Calculated properties

Task: estimate the r2SCAN+rVV10 result for trigonal V₂Mo₂SSe₇ (P3m1, No. 156) (remark: without LO-TO splitting).
Answer: ω_max(Γ) 429 cm⁻¹

Task: estimate the rVV10 result for monoclinic Sn₂Ge₂SSe₃ (Pm, No. 6) ((001)-plane biaxial strain: +1%) (remark: without LO-TO splitting).
Answer: ω_max(Γ) 234 cm⁻¹